DFT results

| Compound | Symmetry | System | Method | Result |
|---|---|---|---|---|
| MoFe₂ Laves phase | P6₃/mmc, hexagonal | - | DFT (r2SCAN) | largest atomic magnetic moment 2.72 μB; magnetization 1.60 T; absolute value of the spin polarization at EF 0.00 %; ferromagnetic stabilization energy relative to the lowest competing magnetic order 23 meV per magnetic atom |
| ThAlSi2 | P-3m1 | (0001) surface | DFT (r2SCAN) | WF 4.2 eV |